Calculated properties

## wurtzite ZnO (P63mc), Na on Zn's site next to a vacancy of O, charge -1, Cs symmetry
PBEsol at r²SCAN's lattice results
mean distance from Na to 3 O neighbours (for the defect's Na): 2.179 Å